Simulation summary

aminated m-HfO$_{2}$(001) slab carrying bridge-bonded NH$_{2}$ (3.8 nm⁻²) and bridge-bonded OH (3.8 nm⁻²), MoOCl4 adsorbed, supercell area of 1.06 nm² by transition-state theory on optB88-vdW//r2SCAN+rVV10 (remark: not checked against measurements; the slab has a lower form) → Arrhenius E$_{des}$ for intact molecular desorption at 250 °C 1.03 eV, log10 of the molecular desorption rate constant in s⁻¹ at 150 °C 5.8, log10 of the molecular desorption rate constant in s⁻¹ at 250 °C 8.2, log10 of the molecular desorption rate constant in s⁻¹ at 350 °C 9.7, log10 of the molecular desorption rate constant in s⁻¹ at 450 °C 10.9
clean W(110) surface, H2 adsorbed on a full inhibitor layer of benzenethiol (bound by PhSH → C6H5S* + ½ H2; 2.0 per nm²), supercell area of 1.48 nm² by rev-vdW-DF2//r2SCAN+rVV10 (remark: r2SCAN+rVV10 missed its lab check on layers' densities and losses) → adsorption energy of the intact molecule, negative when bound -0.06 eV
clean Ru(0001) surface, reaction Hf(MeCp)2Me2 → Hf(MeCp)Me2* + MeCp* (Hf(MeCp)2Me2 = dimethylbis(methylcyclopentadienyl)hafnium) at a full inhibitor layer of butanethiol (bound by BuSH → C4H9S* + ½ H2; 5.7 per nm²), supercell area of 1.57 nm² by r2SCAN+rVV10 (remark: not checked against measurements; a surface atom is drawn up, over an unknown barrier; the top may be a constrained point on the way into the layer) → energy of the transition state with respect to the separated reactants 7.11 eV, inhibitor-induced shift in transition-state energy (inhibited minus uninhibited surface, each at its best site) 10.04 eV
clean Cu(111) surface, reaction HfCp2Me2 → HfC11H13* + CH3* (HfCp2Me2 = bis(cyclopentadienyl)dimethylhafnium) at a full inhibitor layer of aniline (bound by aniline → C6H6N* + ½ H2; 5.4 per nm²), less one molecule per cell,, supercell area of 1.48 nm² by optB88-vdW//r2SCAN+rVV10 (remark: not checked against measurements; a surface atom is drawn up, over an unknown barrier; from a constrained structure, not a true saddle) → energy of the transition state with respect to the separated reactants 3.64 eV, barrier height measured from the adsorbed state 4.39 eV, inhibitor-induced shift in transition-state energy (inhibited minus uninhibited surface, each at its best site) 3.68 eV
OH-terminated amorphous SiO$_{2}$ (4.1 OH nm⁻²), tricarbonyl(trimethylenemethane)ruthenium adsorbed on a full inhibitor layer of (dimethylamino)dimethyl(3,3,3-trifluoropropyl)silane (bound by SiMe2(C2H4CF3)(NMe2) + H* → SiC5H10F3* + C2H7N; 2.1 per nm²), supercell area of 1.45 nm² by transition-state theory on HSE06-D3(BJ)//r2SCAN+rVV10 (remark: not checked against measurements; one patch of a glass that a learned potential made; the slab has a lower form; with estimated vibrations) → log10 of the molecular desorption rate constant in s⁻¹ at 150 °C 12.1
clean TiN(100) surface, reaction Si2Cl6 → SiCl3* + SiCl3* at a full inhibitor layer of aniline (bound by aniline → C6H6N* + ½ H2; 4.5 per nm²), A = 1.78 nm², P = 10 Pa by transition-state theory on rev-vdW-DF2//r2SCAN+rVV10 (remark: not checked against measurements; a higher saddle may lie on the way; a product has no bond to the surface, and might desorb; its electronic state is in doubt; other bonds change too; the inhibitors move aside, over an unknown barrier; the product can fall back, so it assumes a further step that takes 1 s; with estimated vibrations) → log10 of the site-normalised net rate (s⁻¹) at 250 °C, parallel reactions not considered -38.6, log10 of the site-normalised net rate (s⁻¹) at 400 °C, parallel reactions not considered -33.1, log10 of the site-normalised net rate (s⁻¹) at 550 °C, parallel reactions not considered -29.6